A Ga atom (bonded to 4 O at 1.79 to 1.92 Å) in low-density amorphous InGaZnO4 (5.53 g/cm³) (pristine, quenched model 8) was studied in r2SCAN (remark: such values missed their lab check; a learned potential made the glass), where its ⁷¹Ga C_Q equals 26.5 MHz and its electric-field-gradient (EFG) asymmetry η equals 0.44.